| Formula | System | Method | Remark | Distance from F to its nearest bonded Hf neighbour [Å] | d_max(F–Hf) [Å] | F–Zr bond length to the adsorbate [Å] |
|---|---|---|---|---|---|---|
| fluorinated monoclinic HfO2(-111), with 18.3 F per nm² | surface F atom (bonded to 2 Hf, and to Zr of the adsorbate; 0.8 Å below the adsorbate-free surface's top heavy atom) beside intact adsorbed ZrCl4, coverage 0.76 per nm² | r2SCAN+rVV10 | the surface is metastable, as it has a lower form; partly dissociated, with a bond stretched by over 18% | 2.13 | 2.18 | 2.50 |